bare monoclinic ZrO2(-111), ordered monolayer of the phosphonic acid C11H23O3P (R-PO(OH)2 → RPO3H* + H*, R = undec-10-enyl, H* on a surface anion), 4.51 molecules per nm², 2 per cell | rev-vdW-DF2 (remark: this kind of calculation missed its lab check; such changes were mostly too negative; a proton has passed between the heads, so the equation gives their average form) | work function shift ΔΦ on coating (vacuum-level step, excluding band bending) -0.79 eV